Computed values

- ordered Hf0.5Ti0.5W2 (F-43m): PET-OMat-S (machine-learned potential) volume 18 Å³/atom
- ordered In0.25Al0.75As0.25P0.25Sb0.5 (Cm): DFT-r2SCAN formation energy -0.4 eV/atom
- ordered In0.75Ga0.25P0.5Sb0.5 (Cm): SG4 (remark: without LO-TO splitting) highest zone-center phonon frequency 318 cm-1
- ordered CuGaS1.5Se0.5 (Cm): r2SCAN+rVV10 (remark: without LO-TO splitting) highest zone-center phonon frequency 378 cm-1